Simulation summary

## low-density a-InGaZnO4 (ρ = 5.53 g/cm³), O atom (bonded to 2 In and 2 Ga at 1.86 to 2.39 Å), defect-free quenched configuration #6
LAK on r2SCAN geometries results
remark: such values missed their lab check; a learned potential made the glass
nuclear quadrupole coupling constant C_Q of ¹⁷O: -3.19 MHz